- TaZn3 (P63/mmc), (10-11) surface, 9.4 Å film: HISS electronic density of states near the Fermi level (within about 0.2 eV) 0.447 states/eV per atom
- Sn5As4P (I4/mmm), (100) surface, 8.0 Å film: LDA (remark: doubtful) electronic density of states near the Fermi level (within about 0.2 eV) 0.518 states/eV per atom
- TbB₆ (Pm3̄m, No. 221), (111) slab, t_film = 9.4 Å: PBEsol (remark: doubtful) electronic density of states near the Fermi level (within about 0.2 eV) 0.911 states/eV per atom
- Ta₂Mo (I4/mmm, No. 139), (110) slab, t_film = 11.3 Å: r²SCAN electronic density of states near the Fermi level (within about 0.2 eV) 0.817 states/eV per atom